* perovskite KTaO3, under +1.2% shear between [110] and [001]: r²SCAN total energy per atom referenced to zero strain 0.616 meV per atom, shear stress 1.292 GPa
* V6Pd2CuAu in Amm2: HSE06 formation energy -0.16 eV atom⁻¹
* Ba2ScVO6 in Fm-3m: GGA-PBEsol incompressibility 164 GPa
* LaIr2Al3 in P6/mmm: BLYP (remark: doubtful: it includes the strain energy of another functional's geometry) formation energy -0.83 eV atom⁻¹
* PInO3 in Cmc2_1: HSE06 (remark: doubtful) hole eff. mass (directional harmonic avg.) 1.997 mₑ
* Zr2RuIn in P4/mmm: optB86b-vdW formation energy -0.43 eV atom⁻¹
* ordered In0.25Al0.75P in Pmm2: TM cell volume per atom 21.4 Å^3/atom
* BaCaBiF in P4/nmm: r²SCAN calculated smallest direct gap 1.453 eV
* YCuAu4 in R3m: SCAN (remark: doubtful: it includes the strain energy of another functional's geometry) formation energy -0.57 eV atom⁻¹
* In3B2NAs4 in R3m: HSE06 cell volume per atom 19.4 Å^3/atom
* Zr3N2 in R-3m: PET-MAD-S 1.6 (machine-learned potential) (remark: without LO-TO splitting) highest-frequency Γ mode without LO–TO splitting 454 1/cm
* Ir3InAl2 in P4/mmm: r²SCAN formation energy -0.74 eV atom⁻¹
* NiCu3Mg2 in P-3m1: PET-OMat-S (machine-learned potential) cell volume per atom 14.0 Å^3/atom
* ordered InP0.75Sb0.25 in Amm2, +1.5% equibiaxial strain in (100), other strain components zero: LDA calculated E_gap 0.00 eV
* ordered CdSe0.5Te0.5 in P3m1: PET-OMAD-S (machine-learned potential) cell volume per atom 31.1 Å^3/atom
* LuMoO4Cl in P-1, +2% equibiaxial strain in (001), other strain components zero: HSE06 calculated E_gap 3.96 eV
* Zn2SeTe in P3m1, at 0.5 GPa: Stillinger-Weber (force field) cell volume per atom 25.4 Å^3/atom
* InGa2AlP3Sb in Cm: GGA-PBEsol incompressibility 70 GPa
* AgCuIn in I4mm: PET-MAD-S 1.6 (machine-learned potential) elastic tensor component C44 53.29 GPa, isotropic Poisson ratio (VRH) 0.380
* C4BiSbO6 in Cm: MACE-MPA-0+D3(BJ) (machine-learned potential) cell volume per atom 14.5 Å^3/atom
* WNbMoAl in P4mm, on the lattice of TiNbMoAl: GGA-PBEsol (remark: doubtful) intraband plasma energy for polarisation parallel to the c axis 3.954 eV
* Cr2MoVN4 in P3m1, +0.8% biaxial strain in the (0001) plane: r²SCAN cell volume per atom 8.8 Å^3/atom
* Hf2MnRu in Fm-3m: r²SCAN DOS near EF (about ±0.2 eV) 0.754 states/eV per atom, mean Fermi velocity ⟨vF⟩ 3.932 10⁵ m/s, spin polarization P close to the Fermi level -67.13 %, max. atomic spin moment ms 0.793 Bohr magnetons
* Mg4CdZnS6 in P2/m: GGA-PBEsol cell volume per atom 17.6 Å^3/atom
* AlB2N2P in I-4m2: GGA-PBEsol elastic tensor component C13 136.9 GPa, elastic tensor component C33 397.1 GPa, elastic tensor component C44 199.4 GPa, isotropic Poisson ratio (VRH) 0.195, empirical-model Hv 25.11 GPa, longitudinal wave speed cL in a polycrystal 11.71 km/s
* TiRuCoGa in F-43m: GGA-PBEsol isotropic Poisson ratio (VRH) 0.285, longitudinal wave speed cL in a polycrystal 6.427 km/s, polycrystalline transverse sound velocity 3.522 km/s, θD^el 499.7 K
* Fr2CsScF6 in I4/m: PET-MAD-S 1.6 (machine-learned potential) (remark: doubtful: the cell is unstable against strain in DFT) elastic tensor component C11 45.52 GPa, elastic tensor component C12 38.75 GPa, elastic tensor component C13 20.56 GPa, elastic tensor component C33 65.89 GPa, elastic tensor component C44 -4.29 GPa
* Mo3Cu in P2/m: WC (remark: without LO-TO splitting) highest-frequency Γ mode without LO–TO splitting 243 1/cm
* Zn5HgO6 in C2/m: r²SCAN formation energy -1.25 eV atom⁻¹
* CsCN in Pmmn: r2SCAN+D4 cell volume per atom 31.1 Å^3/atom
* LaY3Ag2 in P4/mmm: r²SCAN cell volume per atom 27.8 Å^3/atom
* SiGe in P3m1, at 3 GPa: GGA-PBEsol lowest zone-center optical phonon frequency (negative if imaginary) 55.82 1/cm